- ordered Mg0.5Zn0.5S0.5Se0.5 (11-20) surface (P3m1), 4.1 Å thick layer: PBE ionization energy 6.33 eV